| compound | symmetry | method | result |
|---|---|---|---|
| Mg14GaSi | P-6m2, #187 | DFT (r2SCAN) | heat of formation 0.01 eV per atom |
| Ti3Co4Ge4 | Immm, #71 | DFT (r2SCAN) | magnetic moment per atom 0.00 μ_B/atom |
| Fe3Rh3Si2 | R3m, #160 | DFT (r2SCAN) | shortest Fe–Fe bond length 2.45 angstrom; Fe–Rh nearest-neighbor distance 2.49 angstrom; Fe–Si nearest-neighbor distance 2.49 angstrom; Rh–Si nearest-neighbor distance 2.50 angstrom |
| CsYMgCl6 | P312, #149 | r²SCAN+rVV10 | Mg–Cl nearest-neighbor distance 2.51 angstrom; Y–Cl nearest-neighbor distance 2.64 angstrom; Cs–Cl nearest-neighbor distance 3.43 angstrom |
| Tl2Pt2O7 pyrochlore | - | r²SCAN shifted to the HSE06 gap | direct contribution to the absorption coefficient at 589 nm 0.0069 per μm; limiting efficiency of a 0.5-micrometre-thick solar cell based on the direct absorption spectrum 4.4 % |
| Sc3Sb2Te | Immm | r²SCAN+rVV10 | Sc–Sb nearest-neighbor distance 2.89 angstrom; Sc–Te nearest-neighbor distance 2.93 angstrom |
| AgMo6Se8 Chevrel phase | - | DFT (r2SCAN) | modulus of elasticity in shear 12.2 GPa; modulus of elasticity 34.0 GPa; Poisson's ratio 0.39; mass density 6.93 g/cm³; incompressibility K 47.5 GPa; AU 12 |
| BaIrAs2 | Cmcm, #63 | DFT (r2SCAN) | DOS at the Fermi level (SOC included) 0.35 per eV per atom |
| C12H7Cl2NO6 | Pc | r²SCAN with spin–orbit coupling | hole-band spin splitting 0.00 meV; spin splitting ΔCB 0.00 meV |
| IrAsS4 | C2/m, #12 | r²SCAN+rVV10 | As–S nearest-neighbor distance 2.35 angstrom; Ir–S nearest-neighbor distance 2.35 angstrom |
| CaMg6In2 | P4/mmm, #123 | DFT (r2SCAN) | bare Drude plasma energy 5.39 eV; smallest eigenvalue of the unscreened plasma frequency tensor 4.40 eV; lowest plasmon energy ħω_pl 11.14 eV; plasmonic figure of merit −ε′/ε″ at 633 nm 1.2; absorptance averaged over the solar spectrum in the opaque limit 23 %; light transmittance τv of a 10 nm layer 22 % |
| Pd8Zn2Se | Immm, #71 | DFT (r2SCAN) | bare Drude plasma energy 3.79 eV; smallest eigenvalue of the unscreened plasma frequency tensor 3.56 eV; plasmonic figure of merit −ε′/ε″ at 633 nm 0.19; absorptance averaged over the solar spectrum in the opaque limit 39 %; light transmittance τv of a 10 nm layer 24 %; bandwidth of hyperbolic dispersion 0.00 eV |
| Fe2Pd8Zn | C2/m, #12 | DFT (r2SCAN) | local magnetic moment on Fe 3.50 μ_B |
| Be2(BO3)I | R-3c | DFT (r2SCAN) | electron effective mass in the ab plane 1.3 m_e; electron m* (∥ c) 2.1 m_e |
| ZrVSi | P4/nmm, #129 | DFT (r2SCAN) | 4d orbital population per Zr atom (occupied states) 3.2; Zr 4d-band center vs. EF (occupied states) -1.88 eV; 3d orbital population per V atom (occupied states) 4.0; V 3d-band center vs. EF (occupied states) -1.58 eV; 3p orbital population per Si atom (occupied states) 3.1; Si 3p-band center vs. EF (occupied states) -2.95 eV |
| Pd8AgBi2 | Immm | DFT (r2SCAN) | L* 83; CIELAB red-green coordinate a* 1; b* 4; colour coordinate C* (CIELAB) 4 |